DFT results

LiCsO [P2$_1$/m, No. 11]; r²SCAN+rVV10; modulus of rigidity 9 GPa; elastic modulus 24 GPa
Be$_3$Ba$_2$O$_5$ [P$\bar{3}$c1, No. 165]; r²SCAN; modulus of rigidity 50 GPa; elastic modulus 128 GPa
CrB4 [P42/mnm]; r²SCAN; modulus of rigidity 170 GPa; elastic modulus 427 GPa
RhPt$_2$Si [C2/m, No. 12]; r²SCAN; modulus of rigidity 70 GPa; elastic modulus 191 GPa
NbTlSe$_2$ [P$\bar{6}$m2, No. 187]; r²SCAN; modulus of rigidity 33 GPa; elastic modulus 83 GPa
HgB$_2$O$_3$F$_2$ [C2, No. 5]; r²SCAN+rVV10; modulus of rigidity 64 GPa; elastic modulus 162 GPa
U$_5$O$_{13}$ [Pmmm, No. 47]; r²SCAN+U; modulus of rigidity 48 GPa; elastic modulus 131 GPa
WBaNa$_2$O$_5$ [Ama2, No. 40]; r²SCAN; modulus of rigidity 18.8 GPa; elastic modulus 51 GPa